Computed values

[GGA-PBE] orthorhombic ordered Ga0.75Al0.25P0.5Sb0.5 (Fmm2): volume = 25.2 Å^3/atom